With PET-MAD-S 1.6 (machine-learned potential), we obtain for the (11-20) surface of KCd2Zn2As3 (R-3m) (10.5 Å film) a surface energy of 0.51 J/m2.